{"compound": "Mn3FeB3C", "space_group": "Pm", "method": "DFT (r2SCAN)", "total magnetic moment per atom [Bohr magnetons per atom]": 1.2}
{"compound": "FePd₂Ni₇", "space_group": "P2/m, no. 10", "system": "substitutional Co impurity at the Pd site (CoPd), on 1 of 6 sublattice sites", "method": "DFT (r2SCAN)", "near-Fermi-level density of states (DOS, window half-width ≈ 0.4 eV) [states/eV per atom]": 0.974, "electron spin polarization in an energy window around EF [%]": -70.65, "total spin moment per cell [Bohr magnetons]": 28.39, "largest single-site spin moment (m_max) [Bohr magnetons]": 3.138}
{"compound": "Sr2IrCd2", "space_group": "C2/m", "method": "HSE12s", "theoretical bandgap energy [eV]": 0.0}
{"compound": "Fe₂HfF₈", "space_group": "I4̄2m, no. 121", "system": "(1 1 0) surface, t_film = 10.4 Å", "method": "HISS", "theoretical bandgap energy [eV]": 5.3}
{"compound": "PoHgSe₂", "space_group": "C2/m, no. 12", "system": "two-dimensional structure, 4 layers thick", "method": "HSE06+D3", "ionisation energy [eV]": 5.4}
{"compound": "SnPtS₃Te", "space_group": "Cm, no. 8", "system": "neutral vacant S site (VS) (site 3 of 6), 24-atom simulation cell, with respect to the elemental phases", "method": "optB88-vdW", "remark": "doubtful: it includes the strain energy of another functional's geometry", "energy of formation [eV]": 1.5}
{"compound": "Li2SrSe2", "space_group": "P-3m1", "system": "neutral Sr interstitial, 30-atom cell", "method": "WC", "remark": "doubtful", "total spin moment per cell [Bohr magnetons]": 0.000}
{"compound": "Ru8GeSi7", "space_group": "P4/mmm", "method": "LAK", "near-Fermi-level density of states (DOS, window half-width ≈ 0.4 eV) [states/eV per atom]": 0.150}
{"compound": "Hf₄SiN₂", "space_group": "Cmcm, no. 63", "system": "substitutional In impurity at the Si site (InSi), on 1 of 4 sublattice sites", "method": "DFT-PBEsol", "near-Fermi-level density of states (DOS, window half-width ≈ 0.4 eV) [states/eV per atom]": 0.383}
{"compound": "Ag₂Te₂Se", "space_group": "P1̄, no. 2", "method": "DFT (r2SCAN)", "near-Fermi-level density of states (DOS, window half-width ≈ 0.4 eV) [states/eV per atom]": 0.508}
{"compound": "Nb9Mo7", "space_group": "Pm-3m", "system": "Ta substituting for Nb (next to 8 Nb), 1 in 18", "method": "vdW-DF3-opt1", "near-Fermi-level density of states (DOS, window half-width ≈ 0.4 eV) [states/eV per atom]": 0.762}
{"compound": "Y₈CP₃Se₃", "space_group": "R3̄m, no. 166", "method": "DFT (r2SCAN)", "near-Fermi-level density of states (DOS, window half-width ≈ 0.4 eV) [states/eV per atom]": 0.455}